{"formula": "CdZn3Se3Te", "sg": "P3m1", "case": "(11-20) surface, 10.3 Å film", "xc": "DFT-HSE06", "theoretical band gap [eV]": 2.2}
{"formula": "ZrMoO4", "sg": "Cmmm", "case": "neutral Zr vacancy, 24-atom cell, from the pure elements", "xc": "DFT (LDA)", "remark": "doubtful: it includes the strain energy of another functional's geometry", "formation energy [eV]": 6.6}
{"formula": "PbMn2I6", "sg": "C2/m", "xc": "HSE12s", "theoretical band gap [eV]": 3.4}
{"formula": "ZrAuIn", "sg": "No. 186", "case": "substitutional hafnium on the zirconium site (Hf(Zr)), 1 in 12", "xc": "HSE12s", "density of states within about 0.4 eV of the Fermi level [states/eV per atom]": 0.246}
{"formula": "RuPt9Pd2", "sg": "No. 123", "case": "substitutional gold on the platinum site (Au(Pt)) (site 1 of 4), 1 in 18", "xc": "DFT-PBEsol", "substitution energy [eV]": 0.6}
{"formula": "HfPtNiZn", "sg": "No. 119", "case": "substitutional zirconium on the hafnium site (Zr(Hf)), 1 in 8", "xc": "optPBE-vdW", "remark": "doubtful: it includes the strain energy of another functional's geometry", "substitution energy [eV]": 0.1}
{"formula": "SrPbTeO6", "sg": "No. 149", "case": "neutral oxygen vacancy (V(O)), 27-atom cell, from the pure elements", "xc": "DFT-HSE06", "formation energy [eV]": 2.3}
{"formula": "Sc3BC3", "sg": "No. 123", "case": "(110) surface plane, 9.3 Å film", "xc": "DFT-r2SCAN", "surface energy [J/m²]": 1.3}